Simulation summary

[PBEsol on HSE06 geometries] 4H-SiC in P6₃mc, hexagonal, Feᵢ, 4H polytype, charge +1, spin 3/2, about C3v symmetry, nucleus: C with 4 Si at 1.86 to 2.01 Å and 1 Fe at 2.09 Å, 2.09 Å from the atom with the most spin, mean of 3 alike: ¹³C isotropic hyperfine parameter a_iso = 4.47 MHz, b(¹³C) (where A∥ = a + 2b) = 1.40 MHz, integrated spin magnetization in the atom's Voronoi volume = 0.066 electrons